Calculated properties

When the reaction [C6H17N2Si]* + HfCl4 → Cl* + [C6H17N2Si]HfCl3* at a full inhibitor layer of bis(dimethylamino)dimethylsilane (bound by SiMe2(NMe2)2 → SiC6H17N2* + ½ H2; 0.7 per nm²) on clean Co(0001) (1.47 nm² supercell) is calculated with r2SCAN+rVV10 (remark: not checked against measurements; other bonds change too), the ΔE_rxn (separated reactants → adsorbed products) is -1.68 eV.

When atomic F adsorbed on Si-terminated C49-TiSi2(021) (axes a < c < b) is calculated with optB88-vdW//rev-vdW-DF2 (remark: the same calculation in rev-vdW-DF2 missed its lab check), the E_ads (negative if bound) is -5.19 eV and the E_form using HF gas and H2 gas as references is -1.40 eV.

When the cross-layer V_Se–Mo_Se complex in freestanding single-layer 2H-MoSe2 is calculated with r2SCAN+rVV10 with spin–orbit coupling (remark: such values missed their lab check), the (−/2−) charge transition level above the VBM is 2.16 eV, the (−/2−) charge transition level below the CBM is -0.70 eV and the (-1/-2) charge transition level relative to the vacuum level is -3.32 eV.

We ran LAK + Boltzmann transport on CaF2-type AuAl2(110) with a single adsorbed H atom per supercell (surface cell area 153 Å²) (remark: the same calculation in r2SCAN missed its lab check on pure metals; the bare face reconstructs in this cell) and found that its degree of diffuse electron scattering, 1 - p (0 when purely specular) is 0.387, its dρ/d(1/t) per surface in the thick-film limit, averaged over transport directions is 6.88 μΩ cm nm, its resistivity size-effect coefficient per surface, Δρ × t, thick-film limit, transport along [1-10] is 5.27 μΩ cm nm, its resistivity size-effect coefficient per surface, Δρ × t, thick-film limit, transport along [001] is 8.49 μΩ cm nm, its diffuse-scattering cross-section of a single defect is 16.3 Å² and its defect-induced increase in the resistivity-thickness product, scaled to a defect density of 1 nm⁻² is 2.90 μΩ cm nm.

When an O atom (bonded to 3 In and 1 Ga at 1.87 to 2.34 Å) in a-InGaZnO4 at a low density of 5.24 g/cm³ (pristine structure from quench run 6) is calculated with HSE06 on r2SCAN geometries (remark: such values missed their lab check; a learned potential made the glass), the ¹⁷O quadrupole coupling C_Q (eQV_zz/h) is 1.83 MHz.

When the reaction SnCl4(g) + H* → SnCl3* + HCl(g) (exchange with a surface group; the two bonds swap partners) at a surface Ge atom next to Ge on H-covered Si(001)-2×1 (2.36 nm² surface cell) is calculated with r2SCAN+rVV10 (remark: not checked against measurements), the binding energy before reaction (negative if bound) is -0.37 eV.

When SiCl2SiCl3 adsorbed on Si-terminated ZrSi2(021) (axes c < a < b) is calculated with rev-vdW-DF2, the net Bader charge of the adsorbate is -0.56 e, the work function change upon adsorption at one adsorbate per 0.92 nm² is 0.09 eV and the ω_max of the adsorbate (harmonic) is 550 cm-1.

When the aqueous conversion of [GeF2(OH)2(H2O)2] (octahedral, singlet) to [GeF2(OH)2] (tetrahedral, singlet) (balanced by liquid water) is calculated with PBE0-D3(BJ)/SMD//B3LYP-D4 with no outer waters (remark: not checked against measurements), the standard Gibbs energy change (ΔG°, 25 °C) is -23.0 kJ/mol.